Simulation summary

Within optB88-vdW//r2SCAN+rVV10, MoCl5 adsorbed on a full inhibitor layer of benzotriazole (bound by benzotriazole + OH* → C6H4N3* + H2O; 2.1 per nm²), less one molecule per cell, on amorphous SiO₂ surface bearing 4.1 OH groups per nm² (1.45 nm² supercell) (remark: not checked against measurements; one patch of a glass that a learned potential made; the reference layer relaxed to a lower form; the slab has a lower form) is found to have a molecular adsorption energy, E(surface + molecule) − E(surface) − E(molecule) of -1.09 eV.